Calculated properties

* ZnCdP2S6 in C2: PBE+D3(BJ) unit-cell parameter a 6.057 angstrom, b-axis length 10.49 angstrom, unit-cell parameter c 6.723 angstrom, ρ 3.514 g/cm³, mean nearest-neighbour (NN) spacing 2.159 angstrom, cell angle beta (conventional cell) 107.2 deg
* GaAl2InO6 in R3, substitutional magnesium impurity at the indium site (Mg_In), 1 out of 4: MACE-MPA-0 (machine-learned potential) substitutional energy -1.84 eV
* AlInPSb in R3m, (11-20) face, slab thickness = 4.3 Å: revTPSS electron affinity (EA) 3.61 eV
* CrWS2Se2 in P3m1, neutral antisite tungsten on the chromium sublattice (W_Cr), 24-site supercell: PBE+D3(BJ) average outward displacement of the defect's nearest neighbors 0.077 angstrom, maximum host-atom displacement 0.085 angstrom
* ZnPbO2 in P21/m, (010) face, slab thickness = 12.9 Å: GGA-PBEsol (remark: doubtful: the cells may differ in a second way, such as a distortion that only some of them made, so their differences needn't come from the stated change) ionization potential 4.95 eV
* InGaBi2 in P-4m2, (001) surface, 19.0 Å film: GGA-PBEsol (remark: doubtful: it includes the strain energy of another functional's geometry) E_surf 0.32 J/m^2
* hexagonal diamond (carbon), (10-10) face, 13.1 Å thick hydrogen-passivated film: revPBE electron affinity (EA) 0.88 eV
* Cu3Au-type Zn3Mn, (111) face, slab thickness = 4.4 Å: GGA-PBE (remark: not the ground state) electronic DOS in a window of about ±0.2 eV centered on the Fermi energy 0.552 states/eV per atom, largest local magnetic moment (spin contribution) 3.402 Bohr magnetons